Simulation summary

crystal; symmetry; method; remark; result
SrSi7N10; Pc, monoclinic; DFT (r2SCAN); signs depend on the cell's orientation; "piezo constant e11 0.21 C m⁻²; piezo constant e12 0.49 C m⁻²; piezo constant e13 0.35 C m⁻²; piezo constant e15 0.25 C m⁻²; piezo constant e24 0.08 C m⁻²; piezo constant e26 0.04 C m⁻²"
SbAsS3; Pnma, orthorhombic; HSE06 with spin–orbit coupling; -; intrinsic carrier density at 900 K 1.8e+15 per cm³